Simulation summary

bare Mo(110) versus amorphous Si3N4 with 4.3 NH2 and 4.3 NH per nm², initial uptake of bis(tert-butylimido)bis(dimethylamido)molybdenum after the inhibitor ethanol (100 Pa; a full layer wherever it stays), P_prec = 10 Pa by transition-state theory on optB88-vdW//r2SCAN+rVV10 (no better than guessing on published processes) (remark: r2SCAN+rVV10 missed its lab check on sticking probabilities; first steps on ideal surfaces, not a film's selectivity; one patch of a glass that a learned potential made; the limits are for a further step that takes 1 s or no time; the slab has a lower form; this approach missed its lab check on selectivity; uptake on Mo(110) is rough; uptake on Si3N4 is rough) -> log10 uptake-rate ratio, Mo(110) over Si3N4, at 150 °C (lower bound) -34.2, log10 uptake-rate ratio, Mo(110) over Si3N4, at 250 °C (lower bound) -28.1, log10 uptake-rate ratio, Mo(110) over Si3N4, at 350 °C (lower bound) -24.1, upper bound on log10 of the uptake-rate ratio, Mo(110) to Si3N4, at 150 °C -18.1, upper bound on log10 of the uptake-rate ratio, Mo(110) to Si3N4, at 250 °C -14.9, upper bound on log10 of the uptake-rate ratio, Mo(110) to Si3N4, at 350 °C -12.7
borophosphosilicate glass with a 3:2:14 molar ratio of boron to phosphorus to silicon (model composition Si28B6P4O75), one CH4 molecule, site of lowest insertion energy in one supercell, nearest atom of the unperturbed glass 2.93 Å from its center, tightest contact H–O 2.55 Å, thermal motion neglected by r2SCAN+rVV10 (remark: the glass is a bond-switching model) -> rigid-host harmonic ω_max of the guest 3170 1/cm, 2nd highest harmonic frequency of the guest (host atoms fixed) 3140 1/cm, harmonic vibrational frequency of the guest's 3rd highest mode with the glass atoms frozen 3120 1/cm, 4th highest guest harmonic frequency in the frozen-host approximation 3020 1/cm, 5th highest guest harmonic frequency in the frozen-host approximation 1550 1/cm, 6th highest guest harmonic frequency in the frozen-host approximation 1540 1/cm